First-principles data

HSE predicts that the (100) tetragonal Ti2Sr2AsSbOF2 surface in I4mm, tetragonal (4.0 Å thick layer) has an electron affinity of 3.03 eV.
DFT-LDA predicts that the (10-10) trigonal ZnCd5Te6 surface in P31m, trigonal (20.4 Å thick layer) has an electron affinity of 4.25 eV.
HISS predicts that a sheet of GeS (remark: doubtful) has an electron affinity of 3.83 eV.
TASK predicts that the (11-20) surface of BeZn2Te3 in P3m1 (8.4 Å film) has an electron affinity of 2.39 eV.
r²SCAN+rVV10 gives the (11-20) hexagonal ZnKP surface in P6_3/mmc, hexagonal (6.1 Å thick layer) an electron affinity of 2.73 eV.
GGA-PBEsol gives the (100) orthorhombic Ga3In2As3Sb2 surface in Imm2, orthorhombic (8.5 Å thick layer) an electron affinity of 3.99 eV.
HISS+SOC gives the (11-20) rhombohedral BiMgO3 surface in R-3, rhombohedral (5.6 Å thick layer) an electron affinity of 4.48 eV.
r²SCAN predicts that the (11-20) rhombohedral InHgPSe surface in R3m, rhombohedral (10.5 Å thick layer) has an electron affinity of 4.46 eV.
SCAN+rVV10 gives a sheet of MgSnO2 in Pmm2 (1 layer) (remark: doubtful) an electron affinity of 2.03 eV.
GGA-PBEsol predicts that the (110) surface of zircon-type ScVO4 in I41/amd (9.6 Å film) has an electron affinity of 5.23 eV.
HSE gives the (11-20) surface of SrBiO3 in R-3 (9.1 Å film) an electron affinity of 3.82 eV.
SCAN+rVV10 gives the (001) surface of orthorhombic MgB4 (magnesium tetraboride) in Pnma, orthorhombic (7.4 Å thick layer) an electron affinity of 3.72 eV.
r²SCAN predicts that the (010) monoclinic BaCs2I4 surface in C2/m, monoclinic (10.2 Å thick layer) has an electron affinity of 1.76 eV.
r²SCAN predicts that the (010) surface of Sr2GeNAs in P21/m (3.9 Å film) has an electron affinity of 2.79 eV.
r²SCAN predicts that the (10-10) hexagonal Cd3SSe2 surface in P6_3mc, hexagonal (11.0 Å thick layer) has an electron affinity of 4.36 eV.
r²SCAN gives Hg substituting for Cd in a sheet of CdI2 (1 in 16) an electron affinity of 4.40 eV.
HISS predicts that an isolated sheet of rhombohedral Sb2STe2 in R-3m, rhombohedral (2-layer slab) has an electron affinity of 4.18 eV.
HSE predicts that an isolated sheet of monoclinic SnPO3F (tin(II) monofluorophosphate) in P2_1/c, monoclinic (1 layer thick) has an electron affinity of 2.34 eV.
GGA-PBEsol gives the (100) surface of Cs2CuAuCl6 in I4/mmm (10.7 Å film) an electron affinity of 5.26 eV.
PBEsol+D3(BJ) gives the (11-20) rhombohedral Al4GaAsSb4 surface in R3m, rhombohedral (6.4 Å thick layer) an electron affinity of 4.76 eV.
HSEsol gives the (010) monoclinic TiCuTlTe3 surface in P2_1/m, monoclinic (7.8 Å thick layer) (remark: doubtful: this k-mesh is coarse for a metal) an electron affinity of 4.06 eV.
HISS+SOC gives the (11-20) rhombohedral Al2Ga3PSb4 surface in R3m, rhombohedral (6.4 Å thick layer) (remark: doubtful: this k-mesh is coarse for a metal) an electron affinity of 4.68 eV.
GGA-PBEsol predicts that the (100) surface of NbAsO5 in P4/n (6.6 Å film) has an electron affinity of 5.29 eV.
DFT-LDA gives the (110) surface of Si in Ia-3 (4.7 Å film, hydrogen-capped) an electron affinity of 3.18 eV.